r2SCAN+rVV10 predicts that a neutral Mg vacancy in Cu5Mg (No. 191) (36-atom supercell, Cu-rich conditions) (remark: doubtful) has a formation energy of 2.28 eV. MACE-MPA-0 (machine-learned potential) predicts that a neutral O vacancy in Cl4ORe (No. 79) (vs. pure elements, 30 atoms/cell) (remark: doubtful: it includes the strain energy of another functional's geometry) has a formation energy of 2.22 eV. DFT (PBEsol) predicts that a neutral interstitial N atom in Al4AuBa2In3 (No. 115) (vs. pure elements, 30 atoms/cell) has a formation energy of -0.32 eV. r2SCAN+D3(BJ)-ATM+SOC predicts that neutral antisite Cd on the Hg sublattice (site 1 of 3) in Cd3Hg3S5Te (No. 156) (vs. pure elements, 36 atoms/cell) (remark: doubtful: it includes the strain energy of another functional's geometry) has a formation energy of -1.09 eV. r2SCAN+D3(BJ)-ATM predicts that a neutral N vacancy (site 4 of 4) in InN3Sc2 (No. 47) (vs. pure elements, 48 atoms/cell) has a formation energy of 4.51 eV. PET-MAD-S 1.6 (machine-learned potential) gives a neutral Sb vacancy (site 3 of 5) in AsIn6Sb5 (No. 5) (vs. pure elements, 36 atoms/cell) a formation energy of 2.43 eV. MACE-MPA-0+D3(BJ) (machine-learned potential) gives a neutral interstitial Li atom in Cd2HgS6Zn3 (No. 156) (vs. pure elements, 36 atoms/cell) a formation energy of -0.86 eV. OFR2 predicts that a neutral C self-interstitial in C3Hf4N3Nb2 (No. 10) (vs. pure elements, 24 atoms/cell) (remark: doubtful: it includes the strain energy of another functional's geometry) has a formation energy of 4.92 eV. hybrid DFT (HSE06) gives neutral antisite Ta on the Mo sublattice (next to 4 Mo and 4 Ta) in ordered Ta0.5Nb0.5Mo (No. 47) (vs. pure elements, 32 atoms/cell) (remark: doubtful: it includes the strain energy of another functional's geometry) a formation energy of 0.05 eV. SevenNet-0 (machine-learned potential) gives a neutral Zn vacancy in GaZn2 (No. 139) (27-atom supercell, Ga-rich conditions) a formation energy of 0.15 eV. MACE-MPA-0 (machine-learned potential) gives a neutral Pd vacancy (site 1 of 5) in AgHfPd14 (No. 123) (vs. pure elements, 32 atoms/cell) a formation energy of 1.42 eV. MACE-MPA-0 (machine-learned potential) gives a neutral Ru vacancy (site 3 of 3) in Al6Ru5 (No. 12) (33-atom supercell, Al-rich conditions) a formation energy of 0.41 eV. DFT (r2SCAN) gives a neutral Ru vacancy in V7Ru (Im-3m) (32-atom cell, Ru-rich) a formation energy of 4.62 eV. DFT (PBEsol) predicts that a neutral Ge vacancy in MgRh4Zn2Ge (P4/mmm) (32-atom cell, from the pure elements) has a formation energy of 4.22 eV. DFT (r2SCAN) gives a neutral interstitial H atom in Ge3HfPRh6 (No. 187) (vs. pure elements, 33 atoms/cell) a formation energy of 0.55 eV. DFT-LDA gives a neutral Ba vacancy in Ba3NSn (No. 194) (vs. pure elements, 30 atoms/cell) (remark: doubtful: it includes the strain energy of another functional's geometry) a formation energy of 2.91 eV. DFT (PBEsol) gives neutral antisite Ta on the Ga sublattice in CoGaRuTa (No. 216) (vs. pure elements, 32 atoms/cell) a formation energy of 1.07 eV. DFT (r2SCAN) predicts that a neutral Au vacancy (next to 10 Au and 2 Bi) in Au7Bi (No. 225) (32-atom supercell, Au-rich conditions) has a formation energy of 0.05 eV. MACE-MPA-0 (machine-learned potential) gives a neutral Ta-on-Fe antisite in Ti2TaFe (P4/mmm) (32-atom cell, from the pure elements) a formation energy of 1.78 eV. rev-vdW-DF2 predicts that a neutral W-on-Mo antisite (site 1 of 2) in W2Mo2Se3Te5 (P3m1) (36-atom cell, from the pure elements) has a formation energy of 0.50 eV. BLYP+D3 predicts that a neutral Se vacancy (6-fold site) in Sb4Se3 (No. 166) (28-atom supercell, Sb-rich conditions) (remark: doubtful: it includes the strain energy of another functional's geometry) has a formation energy of 1.68 eV. hybrid DFT (HSE06) predicts that a neutral As vacancy (site 1 of 3) in ordered In0.8Ga0.2As (No. 119) (vs. pure elements, 30 atoms/cell) (remark: doubtful: it includes the strain energy of another functional's geometry) has a formation energy of 3.12 eV. hybrid DFT (HSE06) predicts that a neutral Sr vacancy (3-fold site) in Sr8PtBi5 (I-4) (28-atom cell, from the pure elements) (remark: doubtful: it includes the strain energy of another functional's geometry) has a formation energy of 2.32 eV. MACE-MPA-0 (machine-learned potential) predicts that neutral antisite Zn on the Pt sublattice in MgPt2SrZn (No. 119) (vs. pure elements, 25 atoms/cell) has a formation energy of 1.26 eV.